## Al1 Cr1 Fe2 (F-43m, cubic)
SevenNet-0 (machine-learned potential) results
volume: 12.3 Å³/atom

## CaPdSn4 (Cmcm)
r²SCAN results
density: 6.866 g/cm³
mean distance to the nearest neighbour: 2.891 Å
lattice constant a: 4.475 Å
lattice constant b: 17.77 Å
lattice constant c: 7.559 Å
mean distance from the Sn site to its first shell of neighbours: 3.209 Å

## Fe2 Pd7 Pt3 (C2/m, monoclinic)
r²SCAN results
density of states within about 0.4 eV of the Fermi level: 0.826 states/eV per atom
spin polarisation near the Fermi level: -29.89 %
largest spin moment on one atom: 3.483 μB

## Hf1 N4 Ru1 Ti1 Zr1 (P2/m, monoclinic), +4.5% biaxial strain parallel to (001)
r²SCAN results
density of states within about 0.2 eV of the Fermi level: 0.757 states/eV per atom
energy relative to the unstrained cell: 51.89 meV/atom
mean in-plane stress, positive in tension: 16.80 GPa

## ordered FePd6Zn0.5Hg0.5 (I4/mmm, tetragonal), without spin polarization
GGA-PBEsol results
volume: 14.3 Å³/atom

## In2 O4 Ta1 (Imma, orthorhombic)
HSE results
remark: doubtful: it includes the strain energy of another functional's geometry
formation energy: -1.77 eV/atom

## Ca2 Hf1 S4 (Pbam, orthorhombic)
GLLB-SC results
electron effective mass: 0.63 m_e

## Ca1 O2 V1 (C2/m, monoclinic)
HSE results
calculated band gap: 2.66 eV

## HAlSO5 (C2/c)
r²SCAN results
calculated smallest direct gap: 7.039 eV

## Cd1 O6 Pb2 Se1 (Fm-3m, cubic)
r²SCAN results
volume: 13.1 Å³/atom

## Rb2 S2 Zn1 (Ibam, orthorhombic)
revTPSS results
remark: doubtful: it includes the strain energy of another functional's geometry
formation energy: -1.08 eV/atom

## Cs2 F6 Tc1 (P-3m1, trigonal)
DFT-LDA results
remark: doubtful: the average over energy may be far from the value at the Fermi level itself, and can even change the other way
density of states within about 0.2 eV of the Fermi level: 1.811 states/eV per atom

## Sc2NbMo3 (R-3m)
HSE results
formation energy: 0.08 eV/atom

## Mo1 Ru6 (C2/m, monoclinic)
DFT-LDA results
density of states within about 0.2 eV of the Fermi level: 1.089 states/eV per atom

## SnPt4S7Se3 (P3m1)
HSE06+D3(BJ) results
calculated band gap: 0.35 eV

## Bi1 Cs1 Sr1 (P4/nmm, tetragonal), P = 1 GPa
GGA-PBEsol results
electron effective mass: 0.17 m_e